{"formula": "pristine Cu(111)", "case": "inhibitor layer of 2,2,6,6-tetramethyl-3,5-heptanedione (enol) (bound by Hthd → C11H19O2* + ½ H2), supercell area of 1.48 nm²", "xc": "rev-vdW-DF2//r2SCAN+rVV10", "remark": "r2SCAN+rVV10 missed its lab check on layers' densities and losses", "reaction energy per newly adsorbed molecule as the surface density rises from 0 to 0.7 molecules/nm² [eV]": -0.41, "reaction energy per newly adsorbed molecule as the surface density rises from 0.7 to 1.3 molecules/nm² [eV]": -0.35, "reaction energy per newly adsorbed molecule as the surface density rises from 1.3 to 2 molecules/nm² [eV]": 0.82}
{"formula": "bare W(110)", "case": "inhibitor layer of iodoethane (bound by EtI → C2H4* + I* + ½ H2), 1.48 nm² cell", "xc": "optB88-vdW//r2SCAN+rVV10", "remark": "r2SCAN+rVV10 missed its lab check on layers' densities and losses; the first product reacted further", "reaction energy per newly adsorbed molecule as the surface density rises from 0 to 0.7 molecules/nm² [eV]": -2.90, "reaction energy per newly adsorbed molecule as the surface density rises from 0.7 to 1.3 molecules/nm² [eV]": -2.93, "reaction energy per newly adsorbed molecule as the surface density rises from 1.3 to 2 molecules/nm² [eV]": -2.88, "reaction energy per newly adsorbed molecule as the surface density rises from 2 to 2.7 molecules/nm² [eV]": -2.03, "reaction energy per newly adsorbed molecule as the surface density rises from 2.7 to 3.4 molecules/nm² [eV]": -0.22}
{"formula": "a-HfO2 slab with 6.7 surface OH per nm²", "case": "inhibitor layer of 1,3-dimethylimidazol-2-ylidene (bound by IMe + H* → C5H9N2*), supercell area of 1.19 nm²", "xc": "rev-vdW-DF2//r2SCAN+rVV10", "remark": "r2SCAN+rVV10 missed its lab check on layers' densities and losses; one more molecule would fit; one patch of a glass that a learned potential made", "reaction energy per newly adsorbed molecule as the surface density rises from 0 to 0.8 molecules/nm² [eV]": -1.80, "reaction energy per newly adsorbed molecule as the surface density rises from 0.8 to 1.7 molecules/nm² [eV]": -1.05}
{"formula": "bare Ru(0001)", "case": "inhibitor layer of 1-octanethiol (bound by OctSH → C8H17S* + ½ H2), 1.57 nm² cell", "xc": "RPBE//r2SCAN+rVV10", "remark": "r2SCAN+rVV10 missed its lab check on layers' densities and losses", "reaction energy per newly adsorbed molecule as the surface density rises from 3.8 to 4.4 molecules/nm² [eV]": -0.62, "reaction energy per newly adsorbed molecule as the surface density rises from 4.4 to 5.1 molecules/nm² [eV]": 0.42, "reaction energy per newly adsorbed molecule as the surface density rises from 5.1 to 5.7 molecules/nm² [eV]": -0.41, "reaction energy per newly adsorbed molecule as the surface density rises from 5.7 to 6.3 molecules/nm² [eV]": 8.20}
{"formula": "α-quartz SiO2(0001) surface with a geminal silanol density of 9.7 nm⁻²", "case": "ordered monolayer of the silanetriol C8H20O3Si (O-H* + R-Si(OH)3 → O-Si(OH)2R* + H2O, R = octyl)", "xc": "rev-vdW-DF2", "remark": "not checked against measurements; the silanes aren't cross-linked; a small difference, which magnifies errors", "differential reaction energy per molecule from 3.25 to 4.87 molecules/nm² (negative = favorable) [eV]": -0.9}
{"formula": "pristine m-WO3(001)", "case": "ordered monolayer of the phosphonic acid C4H11O3P (R-PO(OH)2 → RPO3H* + H*, R = butyl, H* on a surface anion)", "xc": "rev-vdW-DF2", "remark": "not checked against measurements; a small difference, which magnifies errors; at one density or more, protons moved, so the layer isn't quite the equation's product", "differential reaction energy per molecule from 1.84 to 3.69 molecules/nm² (negative = favorable) [eV]": -2.0}
{"formula": "pristine Mo(110)", "case": "inhibitor layer of CF3COOH (bound by CF3COOH → C2OF3* + O* + ½ H2), supercell area of 1.54 nm²", "xc": "optB88-vdW//r2SCAN+rVV10", "remark": "r2SCAN+rVV10 missed its lab check on layers' densities and losses; the first product reacted further", "reaction energy per newly adsorbed molecule as the surface density rises from 0 to 0.7 molecules/nm² [eV]": -4.17, "reaction energy per newly adsorbed molecule as the surface density rises from 0.7 to 1.3 molecules/nm² [eV]": -4.21, "reaction energy per newly adsorbed molecule as the surface density rises from 1.3 to 2 molecules/nm² [eV]": -3.92, "reaction energy per newly adsorbed molecule as the surface density rises from 2 to 2.6 molecules/nm² [eV]": -3.28, "reaction energy per newly adsorbed molecule as the surface density rises from 2.6 to 3.3 molecules/nm² [eV]": -3.38, "reaction energy per newly adsorbed molecule as the surface density rises from 3.3 to 3.9 molecules/nm² [eV]": -2.51}
{"formula": "a-Al2O3 slab with 7.2 surface OH per nm²", "case": "inhibitor layer of CF3C2H4SH (bound by CF3C2H4SH + OH* → C3H4SF3* + H2O), supercell area of 1.11 nm²", "xc": "HSE06-D3(BJ)//r2SCAN+rVV10", "remark": "r2SCAN+rVV10 missed its lab check on layers' densities and losses; one patch of a glass that a learned potential made; the full layer is unfavourable at 200 °C and 100 Pa; the slab has a lower form", "reaction energy per newly adsorbed molecule as the surface density rises from 1.8 to 2.7 molecules/nm² [eV]": -0.03, "reaction energy per newly adsorbed molecule as the surface density rises from 2.7 to 3.6 molecules/nm² [eV]": 0.28}